DFT results

crystal  case  theory  remark  result
a-In-Ga-O (cation ratio In:Ga = 1:5)  Ga atom (neighbours O at 1.82, 1.83, 1.85 and 1.87 Å; nearest metal Ga at 3.03 Å), pristine, quenched model 4  r²SCAN  not checked against measurements; a learned potential made the glass  Ga 1s BE shift (initial state only) vs. mean Ga BE of the defect-free film -0.02 eV
amorphous Ga-Zn oxide (Ga:Zn = 1:1)  Ga atom (bonded to 4 O; 3.57 Å from the defect) at an O vacancy holding two H (charge +2; as one H on metal and a hydroxyl; the missing O was bonded to 2 Ga and 1 Zn; nearest metals Zn at 1.7 Å, Ga at 1.8 Å, Ga at 3.0 Å, Ga at 3.1 Å and Ga at 3.6 Å)  r²SCAN  not checked against measurements; a learned potential made the glass; includes a lasting rearrangement of the glass; without the cell's charged background, about 0.2 eV higher per unit of positive charge; with the core hole its sign may differ  Ga 1s BE shift (initial state only) vs. mean Ga BE of the defect-free film 0.18 eV; Ga 1s binding energy shift in the initial-state approximation, relative to the same atom without the defect 0.37 eV
a-Ga-Zn-O (cation ratio Ga:Zn = 5:1)  Ga atom (neighbours O at 1.87, 1.88, 1.89 and 2.09 Å; H at 1.63 Å; nearest metal Ga at 2.65 Å; 1.63 Å from the defect) at an O vacancy holding one H (charge -1; as H on metal; the missing O was bonded to 2 Ga and 2 Zn; nearest metals Zn at 1.6 Å, Ga at 1.8 Å, Ga at 2.1 Å, Zn at 2.2 Å and Ga at 3.2 Å)  r²SCAN  not checked against measurements; a learned potential made the glass; metals trap two of the electrons; without the cell's charged background, about 0.2 eV higher per unit of positive charge; with the core hole its sign may differ  Ga 1s BE shift (initial state only) vs. mean Ga BE of the defect-free film -0.09 eV; Ga 1s binding energy shift in the initial-state approximation, relative to the same atom without the defect -0.07 eV
amorphous indium gallium zinc oxide with an atomic ratio of In:Ga:Zn = 1:4:1  Ga atom (bonded to 5 O; 3.12 Å from the defect) at interstitial H (charge -1; as a hydroxyl; nearest metals Zn at 2.4 Å, Ga at 2.5 Å, Zn at 2.6 Å, Ga at 2.6 Å and In at 3.1 Å)  r²SCAN  not checked against measurements; a learned potential made the glass; metals trap two of the electrons, and in HSE06 such forms are almost never as stable as charge +1; includes a lasting rearrangement of the glass; without the cell's charged background, about 0.2 eV higher per unit of positive charge; with the core hole its sign may differ  Ga 1s BE shift (initial state only) vs. mean Ga BE of the defect-free film -0.31 eV; Ga 1s binding energy shift in the initial-state approximation, relative to the same atom without the defect 0.15 eV
a-Ga-Zn-O (cation ratio Ga:Zn = 2:1)  Ga atom (bonded to 3 O and 1 H; to 4 O without the defect; 1.73 Å from the defect) at an O vacancy holding one H (charge -1; as H on metal; the missing O was bonded to 2 Ga and 1 Zn; nearest metals Ga at 1.8 Å, Ga at 1.9 Å, Ga at 3.1 Å, Ga at 3.1 Å and Zn at 3.3 Å)  r²SCAN  not checked against measurements; a learned potential made the glass; metals trap two of the electrons; without the cell's charged background, about 0.2 eV higher per unit of positive charge; with the core hole its sign may differ  Ga 1s BE shift (initial state only) vs. mean Ga BE of the defect-free film 0.28 eV; Ga 1s binding energy shift in the initial-state approximation, relative to the same atom without the defect 0.64 eV
a-In-Ga-O (cation ratio In:Ga = 1:2)  Ga atom (bonded to 4 O; 2.60 Å from the defect) at interstitial H (charge -1; as a hydroxyl; nearest metals Ga at 2.4 Å, Ga at 2.5 Å, Ga at 2.6 Å, Ga at 2.6 Å and In at 2.8 Å)  r²SCAN  not checked against measurements; a learned potential made the glass; metals trap two of the electrons, and in HSE06 such forms are almost never as stable as charge +1; includes a lasting rearrangement of the glass; without the cell's charged background, about 0.2 eV higher per unit of positive charge; with the core hole its sign may differ  Ga 1s BE shift (initial state only) vs. mean Ga BE of the defect-free film -0.04 eV; Ga 1s binding energy shift in the initial-state approximation, relative to the same atom without the defect 0.02 eV
amorphous InGaZnO4 quenched at 3 K/ps  Ga atom (bonded to 5 O; 3.64 Å from the defect) at interstitial H (charge +1; as a hydroxyl; nearest metals Ga at 2.4 Å, Zn at 2.5 Å, In at 2.9 Å, Zn at 3.0 Å and Ga at 3.3 Å)  r²SCAN  not checked against measurements; a learned potential made the glass; without the cell's charged background, about 0.2 eV higher per unit of positive charge; with the core hole its sign may differ  Ga 1s BE shift (initial state only) vs. mean Ga BE of the defect-free film -0.14 eV; Ga 1s binding energy shift in the initial-state approximation, relative to the same atom without the defect 0.01 eV